PdCuAl2 (No. 123), neutral vacancy on the Cu sublattice, 32-atom supercell, elemental reference states
functional: DFT-PBEsol
formation enthalpy: 0.51 eV